Calculated properties

- SnCO₄ in I4̄, tetragonal: PBE (remark: without LO-TO splitting) highest optical phonon frequency at Γ 946 cm^-1
- PbSi₃ in R3m, rhombohedral, on the lattice of SnSi3: PBEsol (remark: without LO-TO splitting) highest optical phonon frequency at Γ 473 cm^-1